Compound	Symmetry	Theory	Result
NiFeCr4S8	F-43m	DFT (r2SCAN)	λ at the reflectance dip 390 nm; minimum reflectance of the dip 29 %
La2MgIr2	Immm	DFT (r2SCAN)	orbital-resolved DOS at E_F for La 5d (eV⁻¹ per La atom) 0.78; orbital-resolved DOS at E_F for La 4f (eV⁻¹ per La atom) 0.068; orbital-resolved DOS at E_F for Ir 5d (eV⁻¹ per Ir atom) 0.32